Simulation summary

HSE06+D3(BJ) predicts that As at the Te position (next to 3 Ti) in trigonal TiPtTe₄ [P3̄m1, No. 164] (substituted fraction x = 1/16) has a substitutional energy of 0.55 eV.
GGA-PBEsol gives the (100) surface of PdPtGe [P4/nmm] (7.7 Å film) a workfunction of 4.83 eV.